Calculated properties

Formula; Space group; Functional; Remark; Energy of mixing from Cd3SbBr3 and Cd3SbCl3 in the Pm structure [meV/atom]
Cd3SbBrCl2; Pm; PBEsol+D3(BJ); doubtful: it includes the strain energy of another functional's geometry; -3.863